Benchmark for K2NaZnB5O10 (C2/c)

### Density
| source | value | notes |
|---|---|---|
| measured | 2.663 g/cm³ | X-ray density |
| r2SCAN | 2.58 g/cm³ | calculated |